Computed values

Within rev-vdW-DF2, the reaction MoF₆* + H* → MoF₅* + HF* on Mo(321) precovered with 10.8 H per nm² (1.11 nm² surface supercell) (remark: this method missed its lab check on clean surfaces' barriers; the barrier may be too low, as DFT didn't follow the whole path; only an estimate, as no saddle converged; the clean surface's value is doubtful) is found to have an energy of the transition state less that on the clean surface, both relative to the gas of 2.11 eV. the dissociation of adsorbed RuO₄ into adsorbed RuO₃ and O on Si-precovered Ru(0001) (11.8 Si atoms per nm²) (1.02 nm² surface supercell) was studied in r2SCAN+rVV10//rev-vdW-DF2 (remark: the same calculation in rev-vdW-DF2 missed its lab check on clean surfaces' barriers; the layer has a lower arrangement that the search missed; the barrier may be too high, as the path starts above the reactants' lowest state; the saddle has no imaginary mode on a rigid slab; the surface itself rearranges; the layer rearranges into a lower form than its reference; the clean surface's value is doubtful), where its energy of the transition state less that on the clean surface, both relative to the gas equals -4.42 eV. Within RPBE//rev-vdW-DF2, the reaction Ir(EtCp)(cod)* → Ir(cod)* + (EtCp)* on Ir(111) precovered with 3.7 NH per nm² (1.61 nm² cell, cod: 1,5-cyclooctadiene) (remark: the search may have missed a lower arrangement of the layer; the saddle is mainly another motion than the bond's breaking; it binds differently on the clean surface; the clean surface's value is doubtful) is found to have an energy of the transition state less that on the clean surface, both relative to the gas of 0.73 eV. the elementary step RhCl(CO)₂* → Rh(CO)₂* + Cl* on CO-covered Rh(111) with 7.9 preadsorbed CO per nm² (1.01 nm² surface supercell) was studied in optB88-vdW//rev-vdW-DF2 (remark: the same calculation in rev-vdW-DF2 missed its lab check on clean surfaces' barriers; the barrier may be too high, as the path starts above the reactants' lowest state; the layer rearranges into a higher form than its reference, and a lower one may exist), where its energy of the transition state less that on the clean surface, both relative to the gas equals 1.31 eV.